- W(CO)6 adsorbed on Ru(0001), with a quarter layer of O in hcp hollows (2×2), coverage 0.99 per nm², intact: vdW-DF2 (remark: at best metastable, as a reacted form is lower in r2SCAN+rVV10) shortest bond from adsorbate W to surface Ru 2.98 angstrom